Simulation summary

- amorphous InGaZnO4 with 6.9 OH per nm², O atom (in C5H8InO3; bonded to C and In; one of 2 alike) of the adsorbed product of the step O-In(acac)2* + H2O → O-In(OH)(acac)* + Hacac (earlier: In(acac)3 binds at O-H and loses acac as Hacac), coverage 0.86 per nm²: r2SCAN+rVV10 (remark: one small patch, and a learned potential made the glass; the surface is metastable, as it has a lower form; the product may have lower forms) height above the topmost non-hydrogen atom of the adsorbate-free surface 0.5 Å
- AlN(10-10) with coadsorbed NH$_2$ and H, one on each first-layer Al and N atom, respectively, Cl atom (bonded to Mo; Cl-Mo 2.54 Å) of intact adsorbed MoO2Cl2, θ = 1.08 nm⁻²: r2SCAN+rVV10 height above the topmost non-hydrogen atom of the adsorbate-free surface 1.6 Å
- pristine (0001) facet of α-phase Al$_2$O$_3$, C atom (bonded to O and Co; C-O 1.17 Å, C-Co 1.74 Å; one of 2 alike) of intact adsorbed dicobalt hexacarbonyl tert-butylacetylene, θ = 0.73 nm⁻²: r2SCAN+rVV10 (remark: a bond of the surface opens) height above the topmost non-hydrogen atom of the adsorbate-free surface 2.6 Å
- Si(100)-(2×1):F with F–Si–Si–F dimers, Cl atom (bonded to Al; Cl-Al 2.07 Å) of intact adsorbed AlCl3, θ = 0.85 nm⁻²: r2SCAN+rVV10 (remark: at best metastable, as a reacted form is lower) height above the topmost non-hydrogen atom of the adsorbate-free surface 3.0 Å
- bare NiAl (110) substrate, N atom (in a molecule with no bond to the surface; bonded to 2 C and Ta; N-C 1.44 to 1.45 Å, N-Ta 2.04 Å; one of 4 alike) of intact adsorbed Ta(NMe2)5, θ = 1.08 nm⁻²: r2SCAN+rVV10 height above the topmost non-hydrogen atom of the adsorbate-free surface 4.5 Å
- α-cristobalite SiO$_2$ (101) with a trimethylsiloxy grafting density of 2.4 nm⁻² and a surface OH density of 2.4 nm⁻², F atom (in F3S; bonded to S; F-S 1.59 Å) of reacted SF4 (split into CH3F3S (with CH3 from the slab, with no bond to the surface) and F (on Si)), θ = 0.61 nm⁻²: r2SCAN+rVV10 (remark: one of several forms of this termination; other products may be lower) height above the topmost non-hydrogen atom of the adsorbate-free surface 1.6 Å
- fluorine-terminated m-HfO$_2$(001) with a bridging F density of 7.6 nm⁻², F atom (bonded to Cl; F-Cl 1.66 Å) of intact adsorbed ClF3, θ = 0.95 nm⁻²: r2SCAN+rVV10 (remark: one of several forms of this termination; the surface is metastable, as it has a lower form; at best metastable, as a reacted form is lower) height above the topmost non-hydrogen atom of the adsorbate-free surface 2.4 Å
- bare β-Si3N4(0001), F atom (in C2F2; bonded to C; F-C 1.35 Å) of reacted hexafluorobutadiene (split into C2F3 (on N and Si), C2F2 (on N and Si) and F (on Si)), coverage 0.67 per nm²: r2SCAN+rVV10 (remark: the surface is metastable, as it has a lower form; other products may be lower) height above the topmost non-hydrogen atom of the adsorbate-free surface 2.3 Å